Computed values

[r²SCAN] orthorhombic BaKAsO4 (Pnma, no. 62): energy separation between the two highest valence bands = 0.00 eV
[r2SCAN+rVV10] monoclinic In2Ba3Se6 (C2/c, no. 15): energy separation between the two highest valence bands = 0.06 eV
[r2SCAN+rVV10] monoclinic C17H14BFN2O2 (P21, no. 4): energy separation between the two highest valence bands = 0.23 eV
[r²SCAN] monoclinic BiSO3F (P21/m, no. 11): energy separation between the two highest valence bands = 0.00 eV
[r2SCAN+rVV10] monoclinic C8H18N2O9 (P2/c, no. 13): energy separation between the two highest valence bands = 0.00 eV
[r²SCAN] Cs2S2O3·H2O (C2/m): energy separation between the two highest valence bands = 0.00 eV
[r2SCAN+rVV10] rhombohedral AuRb3S2 (R-3c, no. 167): energy separation between the two highest valence bands = 0.00 eV
[r²SCAN] trigonal GaLuTeO6 (P312, no. 149): energy separation between the two highest valence bands = 0.00 eV